{"formula": "the reaction HCOOH* → CHOH* + O* on Ir(111) precovered with 1.9 (MeCp) per nm²", "case": "1.61 nm² cell", "xc": "optB88-vdW//rev-vdW-DF2", "remark": "the same calculation in rev-vdW-DF2 missed its lab check on clean surfaces' barriers", "Ea from the adsorbed reactant [eV]": 0.74, "ETS − E(separately adsorbed products) [eV]": 0.58}
{"formula": "cubic boron monophosphide", "case": "F at the P position (F_P), defect charge -1, spin moment 1 μB, off-site F configuration, n_def = 1×10²⁰ cm⁻³, scattering by free carriers excluded", "xc": "HSE06 (partly with r²SCAN force constants) + T-matrix and Boltzmann transport", "remark": "the same calculation in r2SCAN missed its lab check on dopants that give free carriers; leaves out scattering by the defect's spin or reorientation; from a small supercell, whose images affect the defect strongly", "mean phonon-defect scattering rate τ⁻¹ at a frequency of 1.5 THz [ns⁻¹]": 0.21, "mean phonon-defect scattering rate τ⁻¹ at a frequency of 2 THz [ns⁻¹]": 0.68, "mean phonon-defect scattering rate τ⁻¹ at a frequency of 3 THz [ns⁻¹]": 4.2, "mean phonon-defect scattering rate τ⁻¹ at a frequency of 4 THz [ns⁻¹]": 31, "mean phonon-defect scattering rate τ⁻¹ at a frequency of 6 THz [ns⁻¹]": 110, "mean phonon-defect scattering rate τ⁻¹ at a frequency of 8 THz [ns⁻¹]": 140}
{"formula": "monoclinic zirconium oxide", "case": "Sr-H pair (Sr_Zr–Hᵢ), energetically preferred configuration in each charge state", "xc": "DD-r²SCAN", "remark": "the pair may not be bound; not checked against measurements", "(-/3-) defect level above the top of the valence band [eV]": 4.74, "pressure coefficient of the energy separation from the VBM up to the (-1/-3) level [meV/GPa]": 2, "rate of change with pressure of EC − ET for the (-1/-3) level [meV/GPa]": 0}
{"formula": "otherwise hydrogen-covered silicon (111) face", "case": "band of the symmetric B-H stretch of BH2 bonded to Si (one mode per cell) at the reacting site after the step BH3(g) → BH2* + H* (at two neighbouring top atoms (bare Si and bare Si)), lateral cell size 1.2 nm²", "xc": "r²SCAN+rVV10", "remark": "the product may have lower forms", "mean length of the bonds involved in the stretch [Å]": 1.194, "longitudinal Cartesian force constant between the bonded atoms [eV/Å²]": 22.1}
{"formula": "α-gallium mononitride", "case": "Li-Si pair (Li_Ga–Si_Ga), charge 0, Cs symmetry, local vibrational mode: the 7th highest of 11, in a phonon gap", "xc": "r²SCAN", "remark": "its lab check passed, but had no case like this", "²⁸Si→³⁰Si isotope shift of the harmonic frequency for the defect's Si atom [cm-1]": -6.5, "change in harmonic vibrational wavenumber on substituting ⁶Li for ⁷Li in the defect [cm-1]": 0.6, "Δω_harm (¹⁴N → ¹⁵N at an N site 1.79 Å from the defect Si) [cm-1]": -1.6}
{"formula": "Ir in place of one Rh atom 3.7 Å below the Rh(100) surface", "xc": "BEEF-vdW on rescaled rev-vdW-DF2 geometries", "remark": "the same calculation in rev-vdW-DF2 missed its lab check on pure metals", "ΔE_sub (Ir from Ir(s), Rh to Rh(s)) [eV]": -0.04}
{"formula": "bare cubic TaN(100), distorted", "case": "N atom (bonded to 2 C and Hf, and to Ta of the surface; N-C 1.47 Å, N-Hf 2.12 Å, N-surface Ta 2.35 Å) of intact adsorbed Hf(NMe2)4, coverage 0.65 per nm²", "xc": "PBEsol ΔSCF on r²SCAN+rVV10 geometries", "remark": "not checked against measurements; the thin slab distorts; the surface is metastable, as it has a lower form; the slab is probably too thin, so it may be 0.4 eV off; the hole is probably overscreened in this small cell", "work-function-corrected N 1s BE shift (adsorbate-free surface Φ added) relative to N bonded to 2 C and Hf in gas-phase TDMAHf [eV]": 0.31}
{"formula": "TaSi2", "sg": "P6222", "case": "Ga on Ta's site, rich limits set by the pure elements or spontaneous vacancies, ignoring other compounds", "xc": "RPBE on r²SCAN geometries", "remark": "not checked against measurements", "solution energy of Ga under Ta-rich conditions, relative to bulk Ga [eV]": 4.06, "solution energy of Ga under Si-rich conditions, relative to bulk Ga [eV]": 2.72}
{"formula": "amorphous ternary oxide containing gallium and zinc in a mole ratio of 5 to 1", "case": "O atom (bonded to 2 Ga and 1 Zn; to 3 Ga and 1 Zn without the defect; 2.73 Å from the defect) at interstitial H (charge -1; as H on metal; nearest metals Ga at 1.6 Å, Ga at 1.6 Å, Ga at 2.9 Å, Ga at 3.0 Å and Ga at 3.3 Å)", "xc": "LAK on r²SCAN geometries", "remark": "such values missed their lab check; a learned potential made the glass; usually not the lowest form at this charge", "¹⁷O quadrupole coupling constant (C_Q) [MHz]": 3.37}
{"formula": "F-covered bixbyite In₂O₃(111) with 3.4 F atoms per nm²", "case": "ligand transfer F* + AlH(CH3)2 → H* + AlF(CH3)2, which hands H to a top In atom (originally bonded to 3 O and 3 F), lateral cell area of 1.78 nm²", "xc": "RPBE//r²SCAN+rVV10", "remark": "not checked against measurements", "reaction energy ΔE = E(separated products) − E(separated reactants) [eV]": -0.51, "reaction energy before product desorption, relative to the separated reactants [eV]": -0.80, "desorption energy of the volatile product [eV]": 0.29}
{"formula": "Si₃Ge (space group P-4m2) in which Sb replaces 0.521% of the Si atoms (1.9×10²⁰ cm⁻³)", "case": "ordered alloy, neutral dopants (periodic supercell), site neighbored by 2 Si and 2 Ge, pristine r2SCAN lattice, site symmetry mm2, spin-orbit coupling excluded", "xc": "r²SCAN", "remark": "not checked against measurements; another form is close in energy, and other methods may prefer it", "scattering potential of the dopant for conduction electrons (product of cell volume and r.m.s. matrix element, wave vector change 0.40 Å⁻¹, 0.20 eV from the band edge) [eV Å³]": 35}
{"formula": "the gas-phase dissociative electron attachment e⁻ + Fe(CO)4(PMe3) → Fe(CO)4⁻ + PMe3", "xc": "r²SCAN-D4//ωB97X-D3(BJ)", "remark": "not checked against measurements; the double hybrid and the other functionals disagree", "thermodynamic threshold energy at 0 K [eV]": -0.23}
{"formula": "isolated Cu atom adsorbed at the B-type ledge of Ti(0001) (triangular microfacet geometry)", "xc": "transition-state theory on r²SCAN+rVV10 with PBEsol's prefactor", "remark": "this method missed its lab check on barriers; only a scale, as the barrier is under 3 kT", "rate constant k(250 °C) per path for terrace hops [s⁻¹]": 2e+11, "rate constant k(400 °C) per path for terrace hops [s⁻¹]": 3.2e+11}
{"formula": "H₂ coadsorbed with acac on Ru(101̄5) (acac preadsorbed at 2.4 nm⁻²)", "case": "1.69 nm² cell, acac: acetylacetonate", "xc": "r²SCAN+rVV10//rev-vdW-DF2", "remark": "the same calculation in rev-vdW-DF2 missed its lab check on clean surfaces; it may split as it lands; the clean surface's cell may differ in width", "shift in adsorption energy vs. the clean surface (positive if weaker) [eV]": 0.03}
{"formula": "R-type GaS bilayer shifted halfway from AbbA BccB to AbbA CaaC stacking", "case": "-4% in-plane biaxial strain, sites labeled bottom to top, uppercase for anions and lowercase for cations", "xc": "r²SCAN+rVV10", "remark": "not checked against measurements", "ΔE vs. AbbA BccB stacking [meV per unit cell]": 10.57, "distance from the top atomic plane of the lower layer to the bottom atomic plane of the upper layer [Å]": 3.332}
{"formula": "α-quartz SiO2", "sg": "P3221", "case": "Mg on Si's site next to S on O's site, charge +1, spin 1/2, about C1 symmetry, nucleus: O with 1 Si at 1.57 Å and 1 Mg at 1.84 Å, 3.06 Å from the atom with the most spin", "xc": "r²SCAN on HSE06 geometries", "remark": "this charge is never the stable one; in a test radical the isotropic part was over 25% off the all-electron value", "¹⁷O Fermi contact term [MHz]": -5.32, "anisotropic ¹⁷O hyperfine coupling constant b (A∥ = a + 2b) [MHz]": -1.72}
{"formula": "gaseous Cu(MeCp)2", "case": "name: bis(methylcyclopentadienyl)copper", "xc": "r²SCAN-D4//ωB97X-D3(BJ)", "remark": "not checked against measurements; the double hybrid and the other functionals disagree", "vertical detachment energy of the anion [eV]": 2.33}
{"formula": "Si-N bond scission by aqueous HF in SiF₃-N(SiH₃)₂ (a model cluster for Si3N4)", "case": "cluster-continuum, 1 added explicit waters, etchant at 1 M, addition–elimination via an adduct", "xc": "ωB97M-V/C-PCM//B3LYP-D4", "remark": "this method missed its lab check; ωB97M-V's Si-N barriers are far below those from measured etch rates", "Gibbs free energy of activation ΔG‡ at 25 °C for the greatest climb from the reactants or any previously reached minimum [kJ/mol]": 78.7, "lg(k/s⁻¹) per bond from Eyring theory at 25 °C and c(etchant) = 1 mol/L": -1.0}
{"formula": "InAl7N8", "sg": "Cm", "case": "interstitial Mn, an ordered alloy", "xc": "HSE", "nearest-neighbor Mn-N distance (charge state +3) [Å]": 1.88, "nearest-neighbor Mn-N distance (charge state +2) [Å]": 1.95, "nearest-neighbor Mn-N distance (charge state 0) [Å]": 1.89}
{"formula": "alpha-Al2O3", "sg": "R-3c", "case": "Co on Al's site, net spin 3 μB at charge -1 and 2 μB at charge -2", "xc": "DD-r²SCAN", "configuration-coordinate difference ΔQ between the q = -1 and q = -2 equilibrium geometries [amu^½ Å]": 1.10, "largest atomic displacement between the -1 and -2 charge states [Å]": 0.07}
{"formula": "second intermediate in the aqueous cleavage of the Si-N bond of Si(OH)3-NHSi(OH)3 (a cluster model of silicon nitride) by F⁻ with NH4⁺", "case": "3 further explicit waters, etchant at 1 mol/L, its parts already together, associative path; at this point: adduct", "xc": "B3LYP-D4/C-PCM", "Si–N distance to the leaving group [Å]": 1.998, "length of the new Si-F bond [Å]": 1.703, "angle of the new bond relative to the bond to the leaving group [deg]": 177}
{"formula": "polar orthorhombic (Pca21) ZrO₂ with Ga on 9.38% of the cation sites and V on 9.38% of the cation sites", "case": "mechanically free, single Zr₂₆Ga₃V₃O₆₄ SQS, monodomain, long axis as 1, polarization as 3, sign of P taken from the fluorite reference", "xc": "r²SCAN", "remark": "not checked against measurements; the polar phase is strongly distorted", "piezoelectric constant e33 [C m⁻²]": -1.24, "piezoelectric constant e31 [C m⁻²]": -4.27, "piezoelectric constant e32 [C m⁻²]": -2.07, "piezoelectric constant e15 [C m⁻²]": -1.00, "piezoelectric constant e24 [C m⁻²]": 0.74}
{"formula": "reaction Al(CH3)3* → Al(CH3)2* + CH3* on Al-terminated θ-CuAl2(001) precovered with 3.8 (Cp) per nm²", "case": "simulation cell of 1.83 nm² in the surface plane", "xc": "RPBE//rev-vdW-DF2", "remark": "the barrier may be far too high, as the path may not begin at the reactant's lowest pose; the surface itself rearranges; the layer rearranges into a higher form than its reference, and a lower one may exist; the search may have missed a lower arrangement of the layer", "apparent activation barrier, referenced to the gas-phase reactant [eV]": 2.24}
{"formula": "amorphous-phase GeO₂", "case": "reaction Ge-O + CH3OH → Ge-OCH3 + H-O of one molecule with one Ge-O bond, transition state for attack on a representative 1.76 Å Ge–O bond, attacked Ge coordinated by 4 O, leaving O by 2 Ge at 116° to that bond", "xc": "r²SCAN+rVV10", "remark": "a learned potential made the glass; the highest of 2 saddles; a higher saddle may lie on the way", "atoms-in-molecules (AIM) charge on the Ge undergoing attack [e]": 2.50, "net atomic charge of the leaving O from Bader analysis [e]": -1.22, "Bader charge q of the O from the incoming molecule [e]": -1.22, "q_Bader(transferred H) [e]": 0.64}